Task: estimate the BEEF-vdW result for Fe₄Pt₃Pd₂ [C2/m].
Answer: DOS near E_F (about ±0.2 eV) 0.752 states/eV per atom, spin polarization near E_F -58.82 % and highest spin magnetic moment among all atomic sites 2.961 μ_B

Q: What does rev-vdW-DF2 give for Cu₂VSeO₃ [Cm]?
A: The DOS near E_F (about ±0.2 eV) is 0.449 states/eV per atom, the spin polarization near E_F is -8.44 % and the highest spin magnetic moment among all atomic sites is 0.217 μ_B.

Q: What does DFT-r2SCAN give for WAs [I41md]?
A: The mean atomic volume is 16.2 A^3/atom.

Q: What does DFT (LDA) give for V₂MnAl [P4₂/mmc]?
A: The E_form is -0.23 eV atom⁻¹.

Task: estimate the DFT-PBEsol result for Sr₄Al₅Ga [Amm2].
Answer: mean atomic volume 29.0 A^3/atom

Q: What does DFT-PBEsol give for Sr3CoBi2O9 [P-3m1]?
A: The mean atomic volume is 13.7 A^3/atom.

Q: What does N12 give for Zr₄FeNiBi₂ [Pm]?
A: The E_form is -0.38 eV atom⁻¹.

Q: What does PET-OMAD-S (machine-learned potential) give for BaMg₆Cu₂Au₂ [Amm2]?
A: The E_form is -0.29 eV atom⁻¹.

Q: What does DFT-PBEsol give for NbV₂P [Cmcm] ((001)-plane biaxial strain: -3%)?
A: The mean atomic volume is 13.3 A^3/atom.

Q: What does N12 give for La₂PtAs₂ [P6₃/mmc] ((0001)-plane biaxial strain: -1.5%)?
A: The mean atomic volume is 24.0 A^3/atom.

Task: estimate the DFT-r2SCAN result for Zn₃TlFeO₆ [R3m] (remark: doubtful).
Answer: E_form -1.43 eV atom⁻¹

Task: estimate the DFT-PBEsol result for Cu₂FeAlO₄ [P3̄m1] ((101̄0)-plane biaxial strain: +2%).
Answer: DOS near E_F (about ±0.2 eV) 0.375 states/eV per atom, spin polarization near E_F -99.66 %, highest spin magnetic moment among all atomic sites 1.003 μ_B and avg. in-plane stress (+ = tension) 7.728 GPa

Q: What does r2SCAN+rVV10 give for 2H-WSSe [P6₃mc]?
A: The mean atomic volume is 19.2 A^3/atom.

Q: What does WC give for SnSi7 [R-3m] (on the lattice of GeSi7)?
A: The DOS near E_F (about ±0.4 eV) is 0.164 states/eV per atom.

Q: What does DFT-r2SCAN give for SrLu₂HfO₆ [R3̄] (at the lattice parameters of SrLa₂HfO₆)?
A: The incompressibility is 86 GPa.

Q: What does MACE-MPA-0 (machine-learned potential) give for Mg₂SnSe₄ [Cmc2₁]?
A: The E_form is -0.79 eV atom⁻¹.

Q: What does DFT-HSE06 give for OsS₂Br₁₂ [C2/m]?
A: The highest spin magnetic moment among all atomic sites is 1.395 μ_B.

Q: What does DFT-PBEsol give for V₄CrRu [P4/mmm]?
A: The E_form is -0.23 eV atom⁻¹.

Q: What does DFT-PBEsol give for Mg₂InSbN₄ [Pmn2₁]?
A: The mean atomic volume is 13.9 A^3/atom.

Task: estimate the DFT-r2SCAN result for BaAu₂SiSe₄ [I222].
Answer: directionally averaged hole effective mass (harmonic mean) 0.466 mₑ

Q: What does HSE06+D3(BJ) give for C9H9ClN2O2 [P-1] (+1.6% biaxial strain in the (001) plane)?
A: The theoretical E_g (direct) is 3.560 eV, the directionally averaged hole effective mass (harmonic mean) is 2.907 mₑ, the strain energy per atom is 0.252 meV/atom and the avg. in-plane stress (+ = tension) is 0.202 GPa.

Q: What does BEEF-vdW give for SnSi₇C₂Ge₆ [R3m] ((0001)-plane biaxial strain: -0.8%)?
A: The strain energy per atom is 1.572 meV/atom and the avg. in-plane stress (+ = tension) is -1.575 GPa.

Q: What does DFT-r2SCAN give for CaPb₂Hf₃O₉ [Cmmm] (pressurized to 1.5 GPa)?
A: The longest Hf–neighbour distance in the first coordination sphere is 2.062 Å and the volume change is -0.812 %.

Q: What does optB88-vdW give for GaAs₅ [Cc] (pressurized to 6 GPa)?
A: The mean atomic volume is 20.9 A^3/atom.